WC gives H_i^0 in Ba2TiNbO6 (#225) (relative to the pure elements, supercell of 30 atoms) (remark: doubtful: it includes the strain energy of another functional's geometry) a formation enthalpy of 1.56 eV.

TM gives V_Ag^0 in Sr3Ag2Ga7 (#12) (simulation box of 36 atoms) a density of states N(E) averaged over approximately EF ± 0.4 eV of 0.405 states/eV per atom.

vdW-DF2 predicts that the BaRuIrGe2(100) surface (#119) (12.8 Å thick film) has a work function φ of 3.50 eV.

hybrid DFT (HSE06) gives the Pb4SnSe4Te(010) surface (#8) (8.7 Å thick film) an EA of 3.38 eV.

DFT-PBEsol predicts that a vanadium substitutional on Ta (site 2 of 2) in Ta2W3TiC6 (#99) (1 of 8 replaced) has a density of states N(E) averaged over approximately EF ± 0.4 eV of 0.411 states/eV per atom.

DFT-PBEsol gives AgRa2ReS4O2 (#139) a density of states N(E) averaged over approximately EF ± 0.4 eV of 0.329 states/eV per atom.

OFR2 predicts that Sc4RuInGa2 (#166) has a density of states N(E) averaged over approximately EF ± 0.4 eV of 0.441 states/eV per atom.

hybrid DFT (HSE06) predicts that V_Al^0 in Ca2PtAl3 (#194) (simulation box of 36 atoms) has a density of states N(E) averaged over approximately EF ± 0.4 eV of 0.307 states/eV per atom.

PET-OMAD-S (machine-learned potential) gives the (010) surface of Ba2Sr2Ca3 (P-1) (17.0 Å film) an E_surf of 0.35 J/m^2.

PBEsol+D3(BJ) predicts that BiAs3Se3O4 (#38) (remark: doubtful: it includes the strain energy of another functional's geometry) has a Bi4Se3O4–As4Se3O4 mixing energy (Amm2 endmembers as reference) of 19.02 meV/atom.

hybrid DFT (HSE06) gives SrIn2N2 (#194) a calculated Eg of 1.12 eV.

HSE12s gives the (110) surface of V4CrMn (P4/mmm) (6.1 Å film) a calculated Eg of 0.00 eV.

DFT-PBEsol gives the LaCuAuGe2(100) surface (#119) (10.7 Å thick film) a work function φ of 4.03 eV.

DFT-PBEsol gives the Sc2IrCoGa4(010) surface (#38) (10.2 Å thick film) a calculated Eg of 0.00 eV.

DFT-PBEsol gives Zn_Fe in FeCo3Ga2 (#123) (1 of 4 replaced) a density of states N(E) averaged over approximately EF ± 0.4 eV of 0.558 states/eV per atom, a spin polarization near EF of -5.50 %, a total spin moment ms of the cell of 14.94 μ_B and a largest on-site spin moment of 2.819 μ_B.

hybrid DFT (HSE06) predicts that Hf3W3C4Si2 (#156) has a density of states N(E) averaged over approximately EF ± 0.4 eV of 0.341 states/eV per atom, a polycrystalline shear modulus in the Voigt-Reuss-Hill approximation of 106.1 GPa, a polycrystalline Young's modulus (Hill) of 276.9 GPa, a C11 of 318.2 GPa, a C12 of 153.1 GPa and a C13 of 215.3 GPa.

MACE-MPA-0+D3(BJ) (machine-learned potential) predicts that Mg3ZnGe2Si2O12 (P1) has a formation enthalpy of -2.55 eV atom⁻¹.

DFT-PBEsol gives the FeCo2Ni2(11-20) surface (#160) (3.7 Å thick film) a work function φ of 4.53 eV.

PET-OMat-S (machine-learned potential) predicts that Ta3V3FeIr (#146) has a bulk elastic modulus of 218 GPa.

hybrid DFT (HSE06) gives the (010) surface of Pb4SSeTe2 (Cm) (11.0 Å film) a calculated Eg of 1.04 eV.

DFT-PBEsol gives Cu_Fe (site 2 of 3) in Fe3Co (#12) (1 of 24 replaced) an a of 5.618 angstrom, a lattice parameter b of 11.19 angstrom, a c lattice constant of 2.800 angstrom, an average nearest-neighbor distance at the 8-coordinate dopant site of 2.454 angstrom and a relative change in volume per atom of 0.017 %.

hybrid DFT (HSE06) gives the Pb3S2I2(001) surface (#12) (16.2 Å thick film) an IP of 5.96 eV.

DFT-PBEsol gives a neutral Mg vacancy (11-fold site) in BaMg6Ag4 (P-6m2) (33-atom cell) a density of states N(E) averaged over approximately EF ± 0.4 eV of 0.528 states/eV per atom.

PBEsol+DMFT predicts that NiAu (#129) has a max. long-lived d moment (PM state) of 0.379 μ_B, an instantaneous d-shell moment (maximum over sites) of 1.023 μ_B and a quasiparticle mass enhancement of 2.534.